Compound	Space group	Case	Method	Result
La2RhGa7	P-4m2	-	r²SCAN	shortest Ga–Ga distance 2.53 Å; minimum rhodium–gallium bond distance d_min 2.53 Å; minimum lanthanum–gallium bond distance d_min 3.29 Å
La6Pd13Cd4	Im-3m	-	r²SCAN	Fermi-level density of states 0.32 per eV per atom
AuNaO14S4	P21/c, no. 14	-	r²SCAN	E_f -1.2 eV/atom
C12H8Cl2O9Pb2S2	P-1, no. 2	-	r²SCAN+rVV10	minimum hydrogen–oxygen bond distance d_min 0.97 Å; minimum hydrogen–carbon bond distance d_min 1.08 Å; minimum carbon–oxygen bond distance d_min 1.33 Å; shortest C–C distance 1.38 Å; minimum oxygen–sulfur bond distance d_min 1.45 Å; minimum carbon–chlorine bond distance d_min 1.73 Å
BrCa2O4V	Pbcm, no. 57	-	r²SCAN	Vzz(V) 4.35 ×10²¹ V/m²; ηQ(V) 0.04; V quadrupolar coupling constant CQ (absolute value) 5.47 MHz; highest zero-field quadrupole resonance frequency of the V nuclei 1.17 MHz; Vzz(Br) -6.56 ×10²¹ V/m²; ηQ(Br) 0.91
RuSb4	C2/c, no. 15	-	HSE	calculated minimum vertical gap between the valence and conduction bands 0.75 eV; calculated band gap with SOC 0.31 eV; calculated SOC-corrected minimum direct gap 0.72 eV
Sn3Ti2	Cmce, no. 64	tin-119 Mössbauer spectra	r²SCAN	average isomer shift relative to CaSnO3 or SnO2 2.10 mm/s
AlO3Yb perovskite	-	-	r²SCAN	density of states effective mass for electrons 14 m0; effective density of states in the conduction band at 300 K 1.3e+21 cm⁻³; E(next same-spin CB) − E(lowest CB) 0.00 eV; hole effective mass 8.1 m0; density of states effective mass of holes 7.5 m0; effective density of states in the valence band at 300 K 5.2e+20 cm⁻³
BiCsEu	P4/nmm, no. 129	-	HSE	calculated minimum vertical gap between the valence and conduction bands 1.45 eV
FeP4O12	P-1	-	r²SCAN+U	mean atoms-in-molecules (AIM) charge on Fe 2.10 e; mean atoms-in-molecules (AIM) charge on P 3.88 e; mean atoms-in-molecules (AIM) charge on O -1.47 e
AgGaMgSe3	Cm, no. 8	-	r²SCAN+rVV10	average Bader volume of Ag 23.5 Å³; average Bader volume of Mg 6.8 Å³; average Bader volume of Ga 14.8 Å³; average Bader volume of Se 35.1 Å³
MnMoTiW	F-43m, no. 216	-	r²SCAN	interband contribution to ε2 at 0.5 eV 69; interband contribution to ε2 at 0.75 eV 48; interband contribution to ε2 at 1 eV 37; interband contribution to ε2 at 1.25 eV 32; interband contribution to ε2 at 1.5 eV 32; interband contribution to ε2 at 2 eV 29
Ba3In2Pd7	R-3m, no. 166	-	r²SCAN	mean atoms-in-molecules (AIM) charge on Ba 1.20 e; mean atoms-in-molecules (AIM) charge on Pd -0.63 e; mean atoms-in-molecules (AIM) charge on In 0.39 e
AgBaGa2	R-3m, no. 166	-	r²SCAN	electron occupation of the 5p subshell per barium atom 5.9; centre of gravity of the occupied Ba 5p states with respect to the Fermi energy -13.75 eV; electron occupation of the 4d subshell per silver atom 9.7; centre of gravity of the occupied Ag 4d states with respect to the Fermi energy -5.21 eV; electron occupation of the 4s subshell per gallium atom 1.4; centre of gravity of the occupied Ga 4s states with respect to the Fermi energy -5.78 eV
B2EuS4	P21/c, no. 14	-	r²SCAN	electron effective mass 1.60 m0
Zr2VZnN	P4/mmm	-	r²SCAN	interband contribution to ε2 at 0.5 eV 31; interband contribution to ε2 at 0.75 eV 32; interband contribution to ε2 at 1 eV 35; interband contribution to ε2 at 1.25 eV 27; interband contribution to ε2 at 1.5 eV 22; interband contribution to ε2 at 2 eV 28